First-principles data

Co(0001) clean surface, reaction NMe2* → NMe* + CH3* (ligand's decomposition on a metal; following HNMe2 → NMe2* + H), surface cell area 0.84 nm² by r2SCAN+rVV10 (remark: not checked against measurements) → reaction energy ΔE -0.41 eV, ΔE to the best-site product found -0.72 eV
reaction Zr(cyclo[C(CH3)CHCCHCH])(MeCp)* → Zr(MeCp)* + cyclo[C(CH3)CHCCHCH]* on Al-terminated D023-ZrAl3(110) by optB88-vdW//rev-vdW-DF2 (remark: this method puts whole depositions too far uphill; an adsorbate's ring lies on the surface, and has nearly left its metal) → reaction energy with each species adsorbed separately 0.19 eV